[PBE+D3] ordered ZnSe0.5Te0.5 (R3m, rhombohedral), (11-20) face, thickness t = 6.2 Å: VBM depth below vacuum = 5.3 eV